When the electron-induced heterolytic dissociation IrF(CO)2 → IrF(CO)⁻ + CO⁺ in the gas phase is calculated with r2SCAN-D4//ωB97X-D3(BJ) (remark: not checked against measurements), the 0 K thermochemical limit for the reaction is 13.68 eV.
We ran CCSD(T)//ωB97X-D3(BJ) on the fragmentation of an isolated RuI2(CO) molecule into RuI2⁻ and CO upon electron attachment (remark: not checked against measurements) and found that its 0 K thermochemical limit for the reaction is -1.47 eV.
When dissociative electron ionisation of an isolated ScOF molecule giving neutral ScO, F⁺ and 2 outgoing electrons is calculated with r2SCAN-D4//ωB97X-D3(BJ) (remark: not checked against measurements), the 0 K thermochemical limit for the reaction is 23.63 eV.
We ran CCSD(T)//ωB97X-D3(BJ) on the gas-phase dissociative ionization e⁻ + SnCl2(NCMe) → SnCl2 + MeCN⁺ + 2 e⁻ (NCMe: acetonitrile) (remark: not checked against measurements) and found that its 0 K thermochemical limit for the reaction is 12.72 eV.
We ran CCSD(T)//ωB97X-D3(BJ) on the gas-phase dissociative ionization e⁻ + SeEtF → SeF + C2H5⁺ + 2 e⁻ (remark: not checked against measurements) and found that its 0 K thermochemical limit for the reaction is 10.79 eV.
We ran B2GP-PLYP-D3(BJ)//ωB97X-D3(BJ) on the gas-phase dissociative ionization e⁻ + Si2HCl5 → Si(SiCl3)Cl2⁺ + H + 2 e⁻ (parent molecule: pentachlorodisilane) (remark: not checked against measurements) and found that its 0 K thermochemical limit for the reaction is 11.16 eV.
We ran ωB97M-V//ωB97X-D3(BJ) on the gas-phase dissociative ionization e⁻ + MoOCl(NMe2) → MoOCl⁺ + NMe2 + 2 e⁻ (remark: not checked against measurements; a ground state's spin is unsure) and found that its 0 K thermochemical limit for the reaction is 11.57 eV.
We ran ωB97M-V//ωB97X-D3(BJ) on the gas-phase ion-pair formation e⁻ + Cu(hfac)(vtms) → Cu(vtms)⁺ (rearranged) + hfac⁻ + e⁻ (hfac: hexafluoroacetylacetonato, vtms: vinyltrimethylsilane) (remark: not checked against measurements) and found that its 0 K thermochemical limit for the reaction is 6.47 eV.